compound; theory; remark; result
Mg adatom on W(100); GGA-PBEsol; the same calculation in r2SCAN+rVV10 missed its lab check on barriers; "hopping barrier along the easiest diffusion direction 0.543 eV; activation energy for surface diffusion by hopping, second-lowest-barrier direction 0.710 eV"
single Na atom adsorbed on monolayer MoTe2; r²SCAN+rVV10; this method missed its lab check on barriers; hopping barrier along the easiest diffusion direction 0.051 eV
single Co adatom on the Ta(110) surface whose outermost layer is one-quarter Ir; GGA-PBEsol; "not checked against measurements; the added element's arrangement is assumed"; "hopping barrier along the easiest diffusion direction 0.792 eV; E_exch, barrier for swapping with a top-layer atom 0.638 eV"
a single Au adatom on Ag(100); GGA-PBEsol; the same calculation in r2SCAN+rVV10 missed its lab check on barriers; "hopping barrier along the easiest diffusion direction 0.680 eV; E_exch, barrier for swapping with a top-layer atom 0.642 eV"